Calculated properties

| formula | space group | case | theory | remark | result |
|---|---|---|---|---|---|
| monoclinic La3LuCo2Sn5 | Cm, monoclinic | - | BLYP | - | density of states within about 0.4 eV of the Fermi level 0.807 states/eV per atom |
| rhombohedral ordered AlP0.2Sb0.8 | R3m, rhombohedral | Al-site Pb (site 1 of 5), substituted fraction x = 1/20 | PBEsol | doubtful: the moment doesn't fit the electron count, so bands are partly filled on this k-mesh | net spin moment of the cell 0.556 μB; largest spin moment on one atom 0.069 μB |
| orthorhombic LaAuInGa2 | Imm2, orthorhombic | (1 0 0) surface, 8.7-Å-thick slab | r2SCAN+D3(BJ) | doubtful: it includes the strain energy of another functional's geometry | surface energy 1.18 J/m2 |
| hexagonal SrRhAs | P6_3/mmc, hexagonal | - | HSE06 | - | density of states within about 0.4 eV of the Fermi level 0.688 states/eV per atom |